Calculated properties

At the vdW-DF2 level, the (010) surface of La2PdCu (space group Amm2) (7.9 Å film) (remark: doubtful: it includes the strain energy of another functional's geometry) shows a specific surface energy of 0.83 J/m².
According to DD-r2SCANH, Al7P3As4 (space group Cm) has a calculated largest spacing between adjacent energy levels near the Fermi level of 2.276 eV and a calculated electronic gap between occupied and empty levels of 2.276 eV.
According to HSE06, a neutral In self-interstitial (In_i) in TlIn4I5 (space group Immm) (30-atom supercell, elemental reference states) (remark: doubtful: it includes the strain energy of another functional's geometry) has a formation energy E_f of 1.63 eV.
According to PBEsol, a Pd-for-Cu substitution (Pd_Cu) (site 3 of 3) in Sr2Cu4Ga3Sn (space group P-4m2) (doped with 25% palladium) has a density of states within about 0.4 eV of the Fermi energy of 0.472 states/eV per atom.
According to HSE12s, In2B2PAs3 (space group Cm) has a calculated Eg (direct) of 0.379 eV and a directionally averaged hole effective mass (harmonic mean) of 0.196 m_0.
According to r2SCAN, a S-for-O substitution (S_O) in La5Si3O (space group Fmmm) (sublattice concentration 1/4) (remark: doubtful: the cells may differ in a second way, such as a distortion that only some of them made, so their differences needn't come from the stated change) has a lattice constant a of 11.38 Å, a unit cell dimension b of 11.44 Å and a lattice parameter c of 14.67 Å.
At the r2SCAN+rVV10 level, Sc8Fe2InGa5 (space group I4/mmm) shows a formation energy of -0.49 eV atom⁻¹.
At the r2SCAN+rVV10 level, LuAlO3 (space group Pm-3m) shows a calculated energy band gap of 3.60 eV.
At the HSEsol level, the (100) surface plane of CaIrCoSi2 (space group I-4m2) (5.9 Å thick layer) (remark: doubtful: it includes the strain energy of another functional's geometry) shows a specific surface energy of 2.17 J/m².
At the PBEsol+DMFT level, Fe4TeSe3S4 (space group Cm) shows a largest long-lived d-shell local moment in the paramagnetic state of 0.096 μ_B and a largest unscreened (instantaneous) d-shell local moment of 1.552 μ_B.
According to r2SCAN, a neutral P-on-Al antisite (P_Al) in In3AlP3Sb (space group Cm) (supercell of 32 atoms) has a mean outward relaxation of the nearest neighbours around the defect of 0.035 Å and a largest atomic shift in the host crystal of 0.360 Å.
According to HSE06, a Mo-for-Si substitution (Mo_Si) (site 3 of 3) in 6H-SiC (sublattice concentration 1/24) (remark: doubtful: it includes the strain energy of another functional's geometry) has a ΔE_sub of 4.11 eV.